First-principles data

## hydrogen interstitial near the heterointerface of an amorphous HfO$_{2}$ film on amorphous SiO$_{2}$, host a-HfO$_{2}$, depth from interface 1: 1.8 Å, bonded neighbors: 1 O at q = +1, 2 Hf at q = -1
HISS results
remark: one site in one model; a metastable level in HSE06; the H stays a proton, with its electrons on the stack's own atoms; not converged with the cell's size; the same calculation in HSE06 missed its lab check
thermodynamic charge-state transition energy (0/-1) measured from the valence band top of amorphous HfO$_{2}$: 3.55 eV

## interstitial O near the interface of amorphous HfO2 on amorphous Al2O3, 0.3 Å into the amorphous Al2O3 from interface 2, bonded to 2 Al + 1 Hf at charge 0, bonded to 2 Al + 1 Hf at charge -2
DFT-HSE06 results
remark: one site in one model; includes a wider rearrangement of the stack; the defect moves or rebonds away from this site; not converged with the cell's size; this method missed its lab check
thermodynamic charge-state transition energy (0/-2) measured from the valence band top of amorphous HfO$_{2}$: 1.97 eV
trap level (0/-2) below E$_{C}$ of a-HfO$_{2}$: 3.58 eV
thermodynamic charge-state transition energy (0/-2) measured from the valence band top of amorphous Al$_{2}$O$_{3}$: 1.74 eV
trap level (0/-2) below E$_{C}$ of a-Al$_{2}$O$_{3}$: 3.70 eV